DFT results

Calculations on amorphous Si70P21Ca9 oxide with r²SCAN (remark: a learned potential made the glass) yield a static dielectric constant of 4.573.
With r2SCAN with HSE06's shift, we obtain for SnO2-Ga2O3-In2O3 glass (26.2 mol% Ga2O3 and 11.7 mol% In2O3, balance SnO2) (remark: a learned potential made the glass) a refractive index at 633 nm of 2.024.